## Co2Al3 in R-3m, (10-11) surface, 4.7 Å film
r²SCAN results
electron work function: 4.13 eV

## Ti2Pt in I4/mmm, (100) surface, 6.3 Å film
rev-vdW-DF2 results
electron work function: 3.84 eV

## Y3Pt2AgIn3(10-10) surface in No. 189, 20.0 Å thin film
r²SCAN+rVV10+SOC results
electron work function: 3.57 eV

## PtGeSb(001) surface in No. 14, 5.8 Å thin film
LDA results
electron work function: 4.56 eV